Simulation summary

r2SCAN meta-GGA run on Hf₃Ti₃Ge₂Si [P6̄2m] (remark: metallic, and in good metals electrons carry most of the heat) finished: Pugh's ratio B/G = 1.61, longitudinal elastic wave velocity (vl) = 5.45 km s⁻¹, transverse wave speed cT = 3.18 km s⁻¹, average speed of sound = 3.53 km s⁻¹, θD = 405 K, amorphous limit of the lattice thermal conductivity = 0.98 W/(m·K)
r2SCAN meta-GGA run on YRh₃Si₂ [P6/mmm] (remark: metallic, and in good metals electrons carry most of the heat) finished: Pugh's ratio B/G = 1.74, longitudinal elastic wave velocity (vl) = 6.53 km s⁻¹, transverse wave speed cT = 3.73 km s⁻¹, average speed of sound = 4.14 km s⁻¹, θD = 491 K, amorphous limit of the lattice thermal conductivity = 1.2 W/(m·K)
r2SCAN meta-GGA run on Co₂S₃ [Pbcn] finished: Pugh's ratio B/G = 1.42, longitudinal elastic wave velocity (vl) = 7.40 km s⁻¹, transverse wave speed cT = 4.46 km s⁻¹, average speed of sound = 4.93 km s⁻¹, θD = 617 K, amorphous limit of the lattice thermal conductivity = 1.6 W/(m·K)
r2SCAN meta-GGA run on YGaIrO₆ [P3̄1c] finished: Pugh's ratio B/G = 2.34, longitudinal elastic wave velocity (vl) = 6.13 km s⁻¹, transverse wave speed cT = 3.20 km s⁻¹, average speed of sound = 3.58 km s⁻¹, θD = 464 K, amorphous limit of the lattice thermal conductivity = 1.3 W/(m·K)